1. RhBi2 [P21/c]: r²SCAN+rVV10 mass per unit volume 11.81 g/cm³, formation energy with respect to competing phases -50 meV per atom, cohesion energy 3.87 eV atom⁻¹, D(E$_F$) 0.16 per eV per atom [measured: density = 11.86 g/cm³ (arsenopyrite, 298 K)]
2. monoclinic KWO$_6$N [P2$_1$, #4], treated as non-magnetic: r²SCAN+rVV10 mass per unit volume 4.56 g/cm³, cohesion energy 5.06 eV atom⁻¹
3. monoclinic AlGaBN$_3$ [P2$_1$, #4]: r2SCAN mass per unit volume 4.15 g/cm³, formation energy with respect to competing phases 64 meV per atom, cohesion energy 5.66 eV atom⁻¹
4. NiScRhO5 [P3c1]: r²SCAN+U mass per unit volume 5.66 g/cm³, formation energy with respect to competing phases 131 meV per atom, D(E$_F$) 0.31 per eV per atom